First-principles data

With SCAN, we obtain for InBNP (P3m1, #156) (-2.4% equibiaxial strain in (0001)) a strain energy Es of 16.19 meV per atom and a mean in-plane stress σ∥ (positive = tensile) of -8.303 GPa.
Calculations on Ta2WN3 (P-6) (-2.25% uniaxial strain along [0001]) with PET-OMAD-S (machine-learned potential) yield a strain energy Es of 10.01 meV per atom and a σ (uniaxial, tension positive) of -12.95 GPa.
Calculations on Mo4NbTaP6 (Cm, #8) (-1.5% equibiaxial strain in (100)) with DFT-r2SCAN yield a strain energy Es of 9.114 meV per atom and a mean in-plane stress σ∥ (positive = tensile) of -6.664 GPa.
Calculations on zincblende indium(III) nitride (+3% equibiaxial strain in (111)) with WC yield a strain energy Es of 21.34 meV per atom and a mean in-plane stress σ∥ (positive = tensile) of 6.976 GPa.
Calculations on ZnMgO2 (P-4m2, #115) (+3% shear deformation between [100] and [001]) with PET-OMAD-S (machine-learned potential) yield a strain energy Es of 2.176 meV per atom and a shear stress τ of 1.951 GPa.
Calculations on rutile vanadium dioxide (uniaxially strained by +2% along [100]) with PET-OMat-S (machine-learned potential) yield a strain energy Es of 2.352 meV per atom and a σ (uniaxial, tension positive) of 3.627 GPa.
With rev-vdW-DF2, we obtain for alpha-tin(II) selenide (Pnma, #62) (+2.25% [010] uniaxial strain, lateral dimensions fixed) a strain energy Es of 2.472 meV per atom and a σ (uniaxial, tension positive) of 1.516 GPa.
Calculations on Ni3Sn4 (C2/m) (-2% biaxial strain in the (100) plane) with PET-OMat-S (machine-learned potential) yield a strain energy Es of 7.106 meV per atom and a mean in-plane stress σ∥ (positive = tensile) of -3.246 GPa.
With DFT-PBE, we obtain for orthorhombic perovskite scandium aluminate (-2.4% equibiaxial strain in (001)) a strain energy Es of 15.32 meV per atom and a mean in-plane stress σ∥ (positive = tensile) of -10.71 GPa.
Calculations on a sheet of PtZrSSe3 (-0.75% biaxial strain in its plane) with PET-OMAD-S (machine-learned potential) yield a strain energy Es of 0.973 meV per atom and a mean in-plane 2D stress (positive = tensile) of -0.576 N/m.
With PET-OMat-S (machine-learned potential), we obtain for Al2PBi (R3m, #160) (-0.75% equibiaxial strain in (11-20)) a strain energy Es of 1.081 meV per atom and a mean in-plane stress σ∥ (positive = tensile) of -0.841 GPa.
With RPBE+D3, we obtain for indium bismuthide (Pmmn, #59) (-3% equibiaxial strain in (001)) (remark: doubtful: it includes the strain energy of another functional's geometry) a strain energy Es of 19.96 meV per atom.
Calculations on Ge2SiN4 (Cc) (+1.2% shear strain between [100] and [010]) with PET-OMAD-S (machine-learned potential) yield a strain energy Es of 0.813 meV per atom and a shear stress τ of 1.988 GPa.
With DFT-PBE, we obtain for Hf2SrBaO6 (Pmm2, #25) (+3.6% [001] uniaxial strain, lateral dimensions fixed) (remark: doubtful) a strain energy Es of 13.74 meV per atom.
Calculations on copper chromium disulfide (R3m, #160) (+3% equibiaxial strain in (0001)) with PET-OMat-S (machine-learned potential) yield a strain energy Es of 13.65 meV per atom and a mean in-plane stress σ∥ (positive = tensile) of 4.327 GPa.
With PW91, we obtain for SiSn (Imm2, #44) (+2.4% equibiaxial strain in (001)) a strain energy Es of 9.312 meV per atom and a mean in-plane stress σ∥ (positive = tensile) of 2.092 GPa.
Calculations on AgK5Se3 (P-62m, #189) (+0.75% equibiaxial strain in (0001)) with PET-OMat-S (machine-learned potential) yield a strain energy Es of 0.642 meV per atom and a mean in-plane stress σ∥ (positive = tensile) of 0.347 GPa.
With PET-OMat-S+D3(BJ) (machine-learned potential), we obtain for an atomically thin sheet of BiSb5Te9 (-1% in-plane uniaxial strain perpendicular to the shortest lattice vector) a strain energy Es of 0.435 meV per atom and a 2D uniaxial stress σ (positive in tension) of -0.444 N/m.
Calculations on zincblende zinc telluride (+2.4% equibiaxial strain in (001)) with PBE+D3(BJ) yield a strain energy Es of 6.122 meV per atom and a mean in-plane stress σ∥ (positive = tensile) of 1.377 GPa.
Calculations on Pt4PdNi3Si8 (Pm) (-2.4% biaxial strain in the (001) plane, other dimensions held) with MACE-MPA-0 (machine-learned potential) yield a strain energy Es of 20.34 meV per atom and a mean in-plane stress σ∥ (positive = tensile) of -10.41 GPa.
Calculations on ZnMgPI (P3m1, #156) (+0.8% equibiaxial strain in (0001)) with AM05 yield a strain energy Es of 1.105 meV per atom and a mean in-plane stress σ∥ (positive = tensile) of 0.764 GPa.
Calculations on a sheet of ZrSe3 (+1.6% biaxial strain in its plane) with PET-MAD-S 1.6 (machine-learned potential) yield a strain energy Es of 4.145 meV per atom and a mean in-plane 2D stress (positive = tensile) of 1.548 N/m.
With PBE+D3, we obtain for BiBaLi (P-62m, #189) (uniaxially strained by -1% along [0001]) a strain energy Es of 0.491 meV per atom and a σ (uniaxial, tension positive) of -0.463 GPa.
Calculations on HfZrSe4 (P21/m) (-1% uniaxial strain along [100]) with DFT-r2SCAN yield a strain energy Es of 0.639 meV per atom and a σ (uniaxial, tension positive) of -0.832 GPa.
With DFT-PBE, we obtain for Ba2ZrTiO6 (P4mm) (-1% biaxial strain in the (001) plane) a strain energy Es of 2.852 meV per atom and a mean in-plane stress σ∥ (positive = tensile) of -3.049 GPa.
Calculations on AlInCu (Amm2, #38) (+1.5% [100] uniaxial strain, lateral dimensions fixed) with CHGNet 0.3.0 (machine-learned potential) (remark: doubtful: it relaxed to a cell whose proportions differ from the given one's by over 8%) yield a strain energy Es of 0.968 meV per atom and a σ (uniaxial, tension positive) of 1.134 GPa.
With DFT-r2SCAN, we obtain for berlinite (AlPO4) (P3121) (-1.6% biaxial strain in the (11-20) plane) a strain energy Es of 2.423 meV per atom and a mean in-plane stress σ∥ (positive = tensile) of -1.454 GPa.
With GFN1-xTB (tight binding), we obtain for Al4GaP5 (I-4m2, #119) (+1% (001) biaxial strain, out-of-plane dimension fixed) a strain energy Es of 1.977 meV per atom and a mean in-plane stress σ∥ (positive = tensile) of 1.453 GPa.
With GFN1-xTB (tight binding), we obtain for SnSi2 (I-4m2, #119) (-0.8% equibiaxial strain in (110)) a strain energy Es of 0.992 meV per atom and a mean in-plane stress σ∥ (positive = tensile) of -0.788 GPa.
With PET-OMAD-S (machine-learned potential), we obtain for face-centered cubic platinum (+1.6% (001) biaxial strain, out-of-plane dimension fixed) a strain energy Es of 12.10 meV per atom and a mean in-plane stress σ∥ (positive = tensile) of 7.843 GPa.
With EAM (force field), we obtain for Pt3Fe (P4/mmm, #123) (+1.5% equibiaxial strain in (001)) a strain energy Es of 4.900 meV per atom and a mean in-plane stress σ∥ (positive = tensile) of 3.678 GPa.
With rev-vdW-DF2, we obtain for an atomically thin sheet of lead monoxide (uniaxially strained by +2% along a shortest lattice vector, transverse dimensions unchanged) a strain energy Es of 2.329 meV per atom and a 2D uniaxial stress σ (positive in tension) of 1.051 N/m.